At the DFT (PBEsol) level, KAgAlF5 in Pmmm, No. 47 (remark: doubtful: the cell and its end members may not have kept one structure) shows a mixing energy relative to K2AlF5 and Ag2AlF5 in the P4/mmm structure of -0.406 meV atom⁻¹.

At the DFT (PBEsol) level, the (100) surface of D022 TaAl3 in I4/mmm (3.8 Å film) (remark: doubtful) shows a DOS within ~0.2 eV of EF of 0.992 states/eV per atom.

According to PBE+D3, the (11-20) surface of La2AgCuSi2 in P-6m2 (8.5 Å film) (remark: doubtful: it includes the strain energy of another functional's geometry) has a surface energy of 1.48 J m⁻².

According to PBE+D3(BJ)-ATM, GaSb in I-4m2 has a V/N of 28.9 Å3/atom.

At the SCAN level, a neutral N interstitial in AlB2-type NbB2 in P6/mmm (24-atom cell) shows a DOS within ~0.4 eV of EF of 0.305 states/eV per atom.

According to DFT (PBEsol), W2GeSi3 in Amm2, No. 38 has a DOS within ~0.4 eV of EF of 0.164 states/eV per atom.

At the GLLB-SC level, a sheet of γ-GaSe in R3m (1 layer) shows a hole eff. mass (directional harmonic avg.) of 3.033 m0.

At the DFT (PBEsol) level, Bi substituting for Ge in GeSi9 in I-4 (1 in 4) shows a substitution energy of 1.37 eV.

According to PBE0@PBE, an atomically thin sheet of WMoSe4 in Pmma, No. 51 (4-layer-thick film) has an E_vac − E_VBM of 5.41 eV.

According to HSE06@PBE, the (001) surface of RbBSe3 in P21/c (5.9 Å film) has a calculated band gap Eg of 2.57 eV.

At the DFT (PBE) level, Al6P2NAs3 in P31m, No. 157 shows a hole eff. mass (directional harmonic avg.) of 0.317 m0, a G_VRH of 46.38 GPa, an E_Hill of 117.4 GPa, a Γ-point frequency of the computational cell's topmost phonon branch of 574.1 cm^-1, a mixing energy relative to Al2PAs and Al2NAs in the P3m1 structure of -35.77 meV atom⁻¹ and a Hill-averaged Poisson ratio of 0.266.

At the DFT (PBE) level, a neutral interstitial hydrogen atom (H_i) in rocksalt CdSe (Cd-rich environment, 32 atoms per supercell) shows an energy of formation of 0.61 eV.